formula; space group; case; method; remark; formation enthalpy [eV]
Hf3Fe2In intermetallic; P4/mmm, #123; neutral Hf_Fe defect, 24-atom supercell, elemental reference states; MS-B86bl; doubtful: it includes the strain energy of another functional's geometry; 3.12
TaPt2; Immm; neutral Pt vacancy, 27-atom cell, Ta-rich; TM; doubtful: it includes the strain energy of another functional's geometry; 1.97
GaAl2As3 (gallium aluminum arsenide); Pm, #6; neutral V_As defect (site 1 of 6), 24-atom supercell, elemental reference states; DFT-r2SCAN; doubtful; 3.84
Zr2PdGe2 (zirconium palladium germanide); P4/mbm, #127; neutral B_i defect, 30-atom supercell, elemental reference states; DFT-r2SCAN; -; -0.03